Simulation summary

We ran r2SCAN meta-GGA on the Ti$_{\mathrm{Nb}}$ defect in cubic niobium (Nb) (Im$\bar{3}$m, No. 229) (supercell with 108 lattice sites) and found that its local magnetic moment on Ti is 0.00 μB.